Calculated properties

Q: What does PET-OMat-S (machine-learned potential) give for Na2CaNI (P4/mmm) (under uniaxial strain of +3% in the [100] direction)?
A: The strain energy E_s is 2.714 meV per atom and the σ (uniaxial, tension positive) is 1.200 GPa.

Q: What does PET-OMAD-S (machine-learned potential) give for ScTaC2 (R-3m) (+0.8% biaxial strain in the (0001) plane)?
A: The strain energy E_s is 2.168 meV per atom and the mean biaxial stress (tension positive) is 3.757 GPa.